First-principles data

a-SiO₂ surface at a coverage of 4.1 OH/nm², band of the O-H stretch of OH bonded to Hf (one mode per cell) at the reacting site after the step (O)2Hf(NEtMe)2* + H2O → (O)2Hf(NEtMe)(OH)* + HNEtMe (earlier: Hf(NEtMe)4 binds at O-H and loses NEtMe as HNEtMe, then the grafted group loses NEtMe as HNEtMe to another O-H), A_cell = 1.5 nm² by rev-vdW-DF2 (remark: not checked against measurements; one small patch, and a learned potential made the glass; the product may have lower forms) => absolute IR intensity A per cell (E-field perpendicular to the surface) 110 km/mol